DFT results

Within optB86b-vdW on r²SCAN geometries, Pt on W's site in W (space group Pm-3n) (the lowest of the inequivalent sites) (remark: not checked against measurements) is found to have an E_sol(Pt) vs. bulk Pt of -0.32 eV.

Within r²SCAN on HSE06 geometries, a defect pair of a titanium atom occupying a hafnium lattice site and a carbon atom occupying an oxygen lattice site in HfO2 (space group Pca21, no. 29) (charge +1, spin 1/2, on the O site with 3 Hf at a mean 2.10 Å, about C1 symmetry, nucleus: C with 1 O at 1.41 Å, 1 Ti at 1.94 Å and 1 Hf at 2.28 Å, part of the defect and with the most spin) (remark: this charge is never the stable one; the electron may be partly the host's own) is found to have a site spin magnetisation (Voronoi-cell integration) of 0.616 electrons.

Within PBEsol ΔSCF on r²SCAN+rVV10 geometries, an O atom (bonded to O, and to Ga of the surface) of intact adsorbed O2 on clean (10-10)-oriented GaN surface (θ = 1.01 nm⁻²) (remark: not checked against measurements; less sure, as electrons probably drifted into a level that the hole pulls down) is found to have a ΔBE(O 1s) vs. gas-phase H2O (reference O bonded to 2 H) of -3.84 eV.

Within PBE0-D3(BJ)/SMD//B3LYP-D4, aqueous-phase scission of the germanium–oxygen bond in Ge(OH)-OGeOH (a molecular model for GeO) by HCl (associative mechanism, 3 additional explicit waters, preformed etchant complex at 1 mol/L) (remark: this method missed its lab check) is found to have a maximum Gibbs energy rise from the reactants or any minimum to a later transition state at 25 °C of 26.0 kJ mol⁻¹ and a base-10 logarithm of the per-bond Eyring rate in s⁻¹ at 25 °C and a pre-associated etchant concentration of 1 mol L⁻¹ of 8.2.

Within rev-vdW-DF2, an ordered monolayer of the alkyne C12H5F17 (R-C≡CH → RCC* + ½ H2, R = 1H,1H,2H,2H-perfluorodecyl) on bare (111)-oriented gold surface (packing density 2.29 molecules/nm², 1 per supercell) (remark: this kind of calculation missed its lab check; without the herringbone reconstruction) is found to have a monolayer thickness (top atom of the uncoated surface to top atom of the molecules, excluding H) of 10.2 angstrom.

Within PBEsol ΔSCF on r²SCAN+rVV10 geometries, a surface Ni atom (bonded to 4 Si, and to 2 C of the adsorbate; 0.3 Å above the adsorbate-free surface's top heavy atom) beside intact adsorbed pyrrole on bare NiSi(010), in the setting Pnma, whose b is the shortest axis (coverage 0.89 per nm²) (remark: its lab check passed, but had no case like this; the thin slab distorts; the surface is metastable, as it has a lower form; its calibration, in a metal, may not carry over) is found to have a Ni 2p3/2 core-level binding energy relative to EF (calibrated against one experimental peak) of 853.20 eV.

Within rev-vdW-DF2, the reaction Co(CH2CHCH2)(CO)3(g) + 3 H2O2(g) → Co(s) + 3 CO2(g) + 3 CO(g) + 11/2 H2(g) (remark: this method missed its lab check, putting depositions too far uphill) is found to have an electronic energy of reaction of -5.17 eV, a free energy of reaction, ΔGr, at 200 °C and a partial pressure of 1 bar for each gas of -10.75 eV, a free energy of reaction, ΔGr, at 300 °C and a partial pressure of 1 bar for each gas of -11.66 eV and a free energy of reaction, ΔGr, at 400 °C and a partial pressure of 1 bar for each gas of -12.58 eV.

The band of the symmetric N-H stretch of NH2 bonded to Si (one mode per cell) at the reacting site after the step NH3(g) → NH2* + H* (at the two atoms of one dimer (bare Si and bare Si)) on adsorbate-free Si(001)-(2x1) (lateral cell size 2.4 nm²) was studied in r²SCAN+rVV10 (remark: not checked against measurements; the product may have lower forms), where its IR band intensity per simulation cell (electric field along the surface normal) equals 7.8 km/mol.

One impact of a neutral 25 eV Xe atom on rearranged form of amorphous SiO2 with F (incident along the normal, aimed at a point 0.1 Å from the highest Si atom, on a line that passes 0.89 Å from F 0.8 Å above the top and 0.10 Å from Si 0.4 Å below the top, slab at 0 K, at the moment of the greatest force on the projectile) was studied in RPBE on r²SCAN geometries (remark: not checked against measurements; one trajectory, not a mean; a learned potential made the glass), where its P.E. w.r.t. the resting slab and a non-interacting projectile equals 11.06 eV.

An added Cl atom (bonded to 5 Ti at 2.45 to 2.50 Å; in the electrode's outer plane) at Cl on N's site (in the electrode's outer plane) in a stack of TiN(001)/m-ZrO2(010)/TiN(001) (+5.5 O/nm²) was studied in PBEsol ΔSCF on r²SCAN geometries (remark: atoms' shifts narrowly missed their lab check; one small model of the interface; the oxide's binding energies are probably too high), where its Fermi-level-referenced Cl 2p3/2 binding energy (calibrated with one measured line) equals 200.21 eV.

Within DFT (PBEsol), in-plane Zr diffusion in the Σ5 (310)/[001] symmetric tilt GB of BCC Mo (remark: the same calculation in r2SCAN missed its lab check; may depend on the cell's width) is found to have a Zr interstitial/interstitialcy migration energy, [001] direction of 0.89 eV and a Zr interstitial/interstitialcy migration energy, [1-30] direction of 2.64 eV.

Within HSE06 on r²SCAN geometries, a Zn atom (bonded to 4 O; 2.81 Å from the defect) at an O vacancy holding one H (charge +1; as H on metal; the missing O was bonded to 1 In and 2 Zn; nearest metals Zn at 1.7 Å, Zn at 1.7 Å, Zn at 2.8 Å, In at 3.0 Å and In at 3.3 Å) in amorphous oxide with a metal composition of In:Ga:Zn = 1:1:4 (remark: such values missed their lab check; a learned potential made the glass; includes a lasting rearrangement of the glass) is found to have a C_Q (e²qQ/h) of ⁶⁷Zn of -18.4 MHz.

Within r²SCAN on HSE06 geometries, a defect pair of a lithium atom occupying an aluminum lattice site and a carbon atom occupying a nitrogen lattice site in w-AlN (charge 0, spin 1/2, about Cs symmetry, nucleus: N with 1 C at 1.55 Å and 3 Al at 1.87 to 2.04 Å, 1.55 Å from the atom with the most spin) (remark: this charge is never the stable one; in a test radical the isotropic part was over 25% off the all-electron value) is found to have an isotropic ¹⁴N hfcc of 5.92 MHz and a ¹⁴N dipolar HFCC A_dip (A∥ = A_iso + 2A_dip) of 4.71 MHz.

Within HSE06 ΔSCF on r²SCAN geometries, a Ga atom (neighbours O at 1.83, 1.90, 2.12 and 2.23 Å; H at 1.58 Å; nearest metal Ga at 2.86 Å; 1.58 Å from the defect) at an O vacancy holding one H (charge +1; as H on metal; the missing O was bonded to 3 Ga; nearest metals Ga at 2.0 Å, Ga at 2.1 Å, Ga at 2.2 Å, In at 3.5 Å and In at 3.7 Å) in amorphous indium-gallium oxide (1:5 In:Ga) (remark: not checked against measurements; a learned potential made the glass; without the cell's charged background, about 0.2 eV higher per unit of positive charge) is found to have a Ga 2p core-level binding energy shift relative to the Ga average in the defect-free film of 0.13 eV.

An O atom (bonded to 3 In; to 3 In and 1 Ga without the defect; 2.96 Å from the defect) at an O vacancy holding one H (charge -1; as H on metal; the missing O was bonded to 4 In; nearest metals In at 2.0 Å, In at 2.1 Å, In at 2.3 Å, In at 2.4 Å and In at 3.8 Å) in amorphous indium-gallium oxide (1:1 In:Ga) was studied in DFT (r2SCAN) (remark: not checked against measurements; a learned potential made the glass; it may ionize in a larger cell; metals trap two of the electrons, and in HSE06 such forms are almost never as stable as charge +1; without the cell's charged background, about 0.2 eV higher per unit of positive charge; with the core hole its sign may differ), where its O 1s binding energy shift without final-state effects, relative to the O average in the defect-free film equals 0.10 eV and its initial-state O 1s core-level binding energy shift relative to the same atom in the defect-free structure equals -0.02 eV.

Within hybrid DFT (HSE06), Cl on C's site next to interstitial F in 4H-SiC (space group P63mc) (4H polytype, charge +1, spin 1/2, on the hexagonal site of C, about C1 symmetry, nucleus: Si with 4 C at 1.87 to 1.90 Å, 3.15 Å from the atom with the most spin) is found to have a site spin magnetisation (Voronoi-cell integration) of 0.013 electrons, an atomic s spin population ρs (PAW sphere) of 0.003 electrons, a net p-electron spin within the atom's projector augmented-wave sphere of 0.003 electrons and a d-projected spin magnetization within the atom's PAW sphere of 0.002 electrons.